ordered Hf0.5Zr0.5O2 [Pc], Sr dopant on a Hf site neighboring a N dopant on an O site, orthorhombic (polar), (001) planes occupied alternately by Hf and Zr, defect charge +2, O site with CN = 3, C1 local symmetry | RPBE at r²SCAN's lattice | average distance between the defect N atom and 2 neighboring O atoms 1.360 Å